Computed values

gallium arsenide in F-43m, stretched along [211], otherwise unconstrained by r2SCAN -> Ga-As bond length (most elongated bond of this type) under a tensile strain of 12.5% 2.658 Å, Ga-As bond length (most elongated bond of this type) under a tensile strain of 15% 2.719 Å, Ga-As bond length (most elongated bond of this type) under a tensile strain of 17.5% 2.798 Å, Ga-As bond length (most elongated bond of this type) under a tensile strain of 20% 2.886 Å, Ga-As bond length (most elongated bond of this type) under a tensile strain of 22.5% 3.032 Å